Relaxed structures from a DFT study of these cases, among others:
- a bilayer of HfSSe (S-Hf-Se from the bottom) on HfSSe (Se-Hf-S from the bottom) in AcB CbA stacking; sites lettered from the bottom, anions in capitals
- a bilayer of HfSSe (S-Hf-Se from the bottom) on HfSSe (Se-Hf-S from the bottom) in AcB AcB stacking; sites lettered from the bottom, anions in capitals
- a bilayer of HfSSe (S-Hf-Se from the bottom) on HfSSe (Se-Hf-S from the bottom) midway between AcB CbA and AcB AcB stacking; sites lettered from the bottom, anions in capitals
- a bilayer of HfSSe (S-Hf-Se from the bottom) on HfSSe (Se-Hf-S from the bottom) in AcB BaC stacking; sites lettered from the bottom, anions in capitals
- a bilayer of HfSSe (S-Hf-Se from the bottom) on HfSSe (Se-Hf-S from the bottom) sliding from AcB CbA to AcB AcB stacking; sites lettered from the bottom, anions in capitals
- a bilayer of HfSSe (S-Hf-Se from the bottom) on HfSSe (Se-Hf-S from the bottom) with its upper layer shifted 1/6 of the cell's long diagonal from AcB BaC stacking; sites lettered from the bottom, anions in capitals
- a bilayer of HfSSe (S-Hf-Se from the bottom) on HfSSe (Se-Hf-S from the bottom) with its upper layer shifted 5/12 of the cell's long diagonal from AcB BaC stacking; sites lettered from the bottom, anions in capitals
- a bilayer of HfSSe (S-Hf-Se from the bottom) on HfSSe (Se-Hf-S from the bottom) with its upper layer shifted 7/12 of the cell's long diagonal from AcB BaC stacking; sites lettered from the bottom, anions in capitals

They can include metastable forms, forms that only their symmetry keeps from distorting, and reference structures, such as a clean host or a free molecule. Many lattices were held, and may come from another functional.

A free-standing sheet (2 Hf, 2 S and 2 Se atoms), relaxed in r2SCAN+rVV10:
6
Lattice="3.1928 -1.8434 0 3.1928 1.8434 0 0 0 24" pbc="T T F"
Se 4.257 0 7.205
Hf 2.129 0 8.812
S 0 0 10.198
S 0 0 13.802
Hf 4.257 0 15.188
Se 2.129 0 16.795

A free-standing sheet (2 Hf, 2 S and 2 Se atoms), relaxed in r2SCAN+rVV10 with the layers' lateral shift held:
6
Lattice="3.1928 -1.8434 0 3.1928 1.8434 0 0 0 24" pbc="T T F"
Se 4.258 0 7.31
Hf 2.13 0 8.917
S 6.383 0 10.303
S 1.067 0 13.697
Hf 5.32 0 15.083
Se 3.192 0 16.69

A free-standing sheet (2 Hf, 2 S and 2 Se atoms), relaxed in r2SCAN+rVV10:
6
Lattice="3.1928 -1.8434 0 3.1928 1.8434 0 0 0 24" pbc="T T F"
Se 4.257 0 7.431
Hf 2.129 0 9.038
S 0 0 10.424
S 2.129 0 13.576
Hf 0 0 14.962
Se 4.257 0 16.569

A free-standing sheet (2 Hf, 2 S and 2 Se atoms), relaxed in r2SCAN+rVV10 with the layers' lateral shift held:
6
Lattice="3.1928 -1.8434 0 3.1928 1.8434 0 0 0 24" pbc="T T F"
Se 4.257 0 7.42
Hf 2.128 0 9.027
S 0.001 0 10.413
S 2.66 0 13.587
Hf 0.533 0 14.973
Se 4.789 0 16.58

A free-standing sheet (2 Hf, 2 S and 2 Se atoms), relaxed in r2SCAN+rVV10 with the layers' lateral shift held:
6
Lattice="3.1928 -1.8434 0 3.1928 1.8434 0 0 0 24" pbc="T T F"
Se 4.258 0 7.42
Hf 2.128 0 9.027
S 6.385 0 10.414
S 3.194 0 13.586
Hf 1.064 0 14.973
Se 5.321 0 16.58

A free-standing sheet (2 Hf, 2 S and 2 Se atoms), relaxed in r2SCAN+rVV10 with the layers' lateral shift held:
6
Lattice="3.1928 -1.8434 0 3.1928 1.8434 0 0 0 24" pbc="T T F"
Se 4.259 0 7.454
Hf 2.129 0 9.061
S 6.384 0 10.448
S 3.727 0 13.552
Hf 1.596 0 14.939
Se 5.852 0 16.546

A free-standing sheet (2 Hf, 2 S and 2 Se atoms), relaxed in r2SCAN+rVV10:
6
Lattice="3.1928 -1.8434 0 3.1928 1.8434 0 0 0 24" pbc="T T F"
Se 4.257 0 7.494
Hf 2.129 0 9.101
S 0 0 10.488
S 4.257 0 13.512
Hf 2.129 0 14.899
Se 0 0 16.506

A free-standing sheet (2 Hf, 2 S and 2 Se atoms), relaxed in r2SCAN+rVV10 with the layers' lateral shift held:
6
Lattice="3.1928 -1.8434 0 3.1928 1.8434 0 0 0 24" pbc="T T F"
Se 4.255 0 7.33
Hf 2.127 0 8.938
S 0.003 0 10.323
S 5.318 0 13.677
Hf 3.194 0 15.062
Se 1.066 0 16.67

A free-standing sheet (2 Hf, 2 S and 2 Se atoms), relaxed in rev-vdW-DF2:
6
Lattice="3.1824 -1.8374 0 3.1824 1.8374 0 0 0 24" pbc="T T F"
Se 4.243 0 7.222
Hf 2.122 0 8.855
S 0 0 10.254
S 0 0 13.746
Hf 4.243 0 15.145
Se 2.122 0 16.778

A free-standing sheet (2 Hf, 2 S and 2 Se atoms), relaxed in rev-vdW-DF2 with the layers' lateral shift held:
6
Lattice="3.1824 -1.8374 0 3.1824 1.8374 0 0 0 24" pbc="T T F"
Se 4.244 0 7.315
Hf 2.123 0 8.947
S 6.362 0 10.347
S 1.063 0 13.653
Hf 5.302 0 15.053
Se 3.182 0 16.685

A free-standing sheet (2 Hf, 2 S and 2 Se atoms), relaxed in rev-vdW-DF2:
6
Lattice="3.1824 -1.8374 0 3.1824 1.8374 0 0 0 24" pbc="T T F"
Se 4.243 0 7.419
Hf 2.122 0 9.052
S 0 0 10.452
S 2.122 0 13.548
Hf 0 0 14.948
Se 4.243 0 16.581

A free-standing sheet (2 Hf, 2 S and 2 Se atoms), relaxed in rev-vdW-DF2 with the layers' lateral shift held:
6
Lattice="3.1824 -1.8374 0 3.1824 1.8374 0 0 0 24" pbc="T T F"
Se 4.243 0 7.408
Hf 2.121 0 9.041
S 0 0 10.441
S 2.652 0 13.559
Hf 0.531 0 14.959
Se 4.774 0 16.592

A free-standing sheet (2 Hf, 2 S and 2 Se atoms), relaxed in rev-vdW-DF2 with the layers' lateral shift held:
6
Lattice="3.1824 -1.8374 0 3.1824 1.8374 0 0 0 24" pbc="T T F"
Se 4.244 0 7.414
Hf 2.122 0 9.046
S 6.364 0 10.447
S 3.183 0 13.553
Hf 1.061 0 14.954
Se 5.303 0 16.586

A free-standing sheet (2 Hf, 2 S and 2 Se atoms), relaxed in rev-vdW-DF2 with the layers' lateral shift held:
6
Lattice="3.1824 -1.8374 0 3.1824 1.8374 0 0 0 24" pbc="T T F"
Se 4.245 0 7.457
Hf 2.122 0 9.09
S 6.363 0 10.491
S 3.715 0 13.509
Hf 1.591 0 14.91
Se 5.833 0 16.543

A free-standing sheet (2 Hf, 2 S and 2 Se atoms), relaxed in rev-vdW-DF2:
6
Lattice="3.1824 -1.8374 0 3.1824 1.8374 0 0 0 24" pbc="T T F"
Se 4.243 0 7.489
Hf 2.122 0 9.121
S 0 0 10.523
S 4.243 0 13.477
Hf 2.122 0 14.879
Se 0 0 16.511

A free-standing sheet (2 Hf, 2 S and 2 Se atoms), relaxed in rev-vdW-DF2 with the layers' lateral shift held:
6
Lattice="3.1824 -1.8374 0 3.1824 1.8374 0 0 0 24" pbc="T T F"
Se 4.242 0 7.33
Hf 2.12 0 8.963
S 0.003 0 10.363
S 5.301 0 13.637
Hf 3.184 0 15.037
Se 1.063 0 16.67

A free-standing sheet (2 Hf, 2 S and 2 Se atoms), relaxed in optB86b-vdW:
6
Lattice="3.1779 -1.8347 0 3.1779 1.8347 0 0 0 24" pbc="T T F"
Se 4.237 0 7.215
Hf 2.119 0 8.85
S 0 0 10.252
S 0 0 13.748
Hf 4.237 0 15.15
Se 2.119 0 16.785

A free-standing sheet (2 Hf, 2 S and 2 Se atoms), relaxed in optB86b-vdW with the layers' lateral shift held:
6
Lattice="3.1779 -1.8347 0 3.1779 1.8347 0 0 0 24" pbc="T T F"
Se 4.238 0 7.307
Hf 2.12 0 8.942
S 6.353 0 10.344
S 1.062 0 13.656
Hf 5.295 0 15.058
Se 3.177 0 16.693

A free-standing sheet (2 Hf, 2 S and 2 Se atoms), relaxed in optB86b-vdW:
6
Lattice="3.1779 -1.8347 0 3.1779 1.8347 0 0 0 24" pbc="T T F"
Se 4.237 0 7.413
Hf 2.119 0 9.048
S 0 0 10.451
S 2.119 0 13.549
Hf 0 0 14.952
Se 4.237 0 16.587

A free-standing sheet (2 Hf, 2 S and 2 Se atoms), relaxed in optB86b-vdW with the layers' lateral shift held:
6
Lattice="3.1779 -1.8347 0 3.1779 1.8347 0 0 0 24" pbc="T T F"
Se 4.237 0 7.402
Hf 2.118 0 9.036
S 0.001 0 10.439
S 2.648 0 13.561
Hf 0.53 0 14.964
Se 4.767 0 16.598

A free-standing sheet (2 Hf, 2 S and 2 Se atoms), relaxed in optB86b-vdW with the layers' lateral shift held:
6
Lattice="3.1779 -1.8347 0 3.1779 1.8347 0 0 0 24" pbc="T T F"
Se 4.238 0 7.408
Hf 2.118 0 9.042
S 6.355 0 10.445
S 3.179 0 13.555
Hf 1.059 0 14.958
Se 5.295 0 16.592

A free-standing sheet (2 Hf, 2 S and 2 Se atoms), relaxed in optB86b-vdW with the layers' lateral shift held:
6
Lattice="3.1779 -1.8347 0 3.1779 1.8347 0 0 0 24" pbc="T T F"
Se 4.239 0 7.449
Hf 2.119 0 9.084
S 6.354 0 10.487
S 3.709 0 13.513
Hf 1.589 0 14.916
Se 5.824 0 16.551

A free-standing sheet (2 Hf, 2 S and 2 Se atoms), relaxed in optB86b-vdW:
6
Lattice="3.1779 -1.8347 0 3.1779 1.8347 0 0 0 24" pbc="T T F"
Se 4.237 0 7.481
Hf 2.119 0 9.115
S 0 0 10.52
S 4.237 0 13.48
Hf 2.119 0 14.885
Se 0 0 16.519

A free-standing sheet (2 Hf, 2 S and 2 Se atoms), relaxed in optB86b-vdW with the layers' lateral shift held:
6
Lattice="3.1779 -1.8347 0 3.1779 1.8347 0 0 0 24" pbc="T T F"
Se 4.235 0 7.323
Hf 2.117 0 8.957
S 0.004 0 10.36
S 5.293 0 13.64
Hf 3.18 0 15.043
Se 1.061 0 16.677

A free-standing sheet (2 Hf, 2 S and 2 Se atoms), relaxed in LDA:
6
Lattice="3.1337 -1.8092 0 3.1337 1.8092 0 0 0 24" pbc="T T F"
Se 4.178 0 7.307
Hf 2.089 0 8.925
S 0 0 10.314
S 0 0 13.686
Hf 4.178 0 15.075
Se 2.089 0 16.693

A free-standing sheet (2 Hf, 2 S and 2 Se atoms), relaxed in LDA with the layers' lateral shift held:
6
Lattice="3.1337 -1.8092 0 3.1337 1.8092 0 0 0 24" pbc="T T F"
Se 4.179 0 7.396
Hf 2.09 0 9.013
S 6.266 0 10.403
S 1.046 0 13.597
Hf 5.222 0 14.987
Se 3.133 0 16.604

A free-standing sheet (2 Hf, 2 S and 2 Se atoms), relaxed in LDA:
6
Lattice="3.1337 -1.8092 0 3.1337 1.8092 0 0 0 24" pbc="T T F"
Se 4.178 0 7.495
Hf 2.089 0 9.112
S 0 0 10.503
S 2.089 0 13.497
Hf 0 0 14.888
Se 4.178 0 16.505

A free-standing sheet (2 Hf, 2 S and 2 Se atoms), relaxed in LDA with the layers' lateral shift held:
6
Lattice="3.1337 -1.8092 0 3.1337 1.8092 0 0 0 24" pbc="T T F"
Se 4.178 0 7.485
Hf 2.089 0 9.102
S 0 0 10.492
S 2.611 0 13.508
Hf 0.522 0 14.898
Se 4.7 0 16.515

A free-standing sheet (2 Hf, 2 S and 2 Se atoms), relaxed in LDA with the layers' lateral shift held:
6
Lattice="3.1337 -1.8092 0 3.1337 1.8092 0 0 0 24" pbc="T T F"
Se 4.179 0 7.498
Hf 2.089 0 9.116
S 6.266 0 10.507
S 3.135 0 13.493
Hf 1.045 0 14.884
Se 5.222 0 16.502

A free-standing sheet (2 Hf, 2 S and 2 Se atoms), relaxed in LDA with the layers' lateral shift held:
6
Lattice="3.1337 -1.8092 0 3.1337 1.8092 0 0 0 24" pbc="T T F"
Se 4.18 0 7.548
Hf 2.089 0 9.165
S 6.266 0 10.557
S 3.658 0 13.443
Hf 1.567 0 14.835
Se 5.743 0 16.452

A free-standing sheet (2 Hf, 2 S and 2 Se atoms), relaxed in LDA:
6
Lattice="3.1337 -1.8092 0 3.1337 1.8092 0 0 0 24" pbc="T T F"
Se 4.178 0 7.583
Hf 2.089 0 9.2
S 0 0 10.593
S 4.178 0 13.407
Hf 2.089 0 14.8
Se 0 0 16.417

A free-standing sheet (2 Hf, 2 S and 2 Se atoms), relaxed in LDA with the layers' lateral shift held:
6
Lattice="3.1337 -1.8092 0 3.1337 1.8092 0 0 0 24" pbc="T T F"
Se 4.177 0 7.418
Hf 2.088 0 9.036
S 0.002 0 10.426
S 5.221 0 13.574
Hf 3.134 0 14.964
Se 1.046 0 16.582

A free-standing sheet (2 Hf, 2 S and 2 Se atoms), relaxed in r2SCAN+rVV10 with the layers' lateral shift held:
6
Lattice="3.1928 -1.8434 0 3.1928 1.8434 0 0 0 24" pbc="T T F"
Se 4.258 -0.002 7.377
Hf 2.129 -0.001 8.984
S 3.192 -1.84 10.37
S 3.193 0.457 13.63
Hf 1.064 0.462 15.016
Se 5.321 0.463 16.623
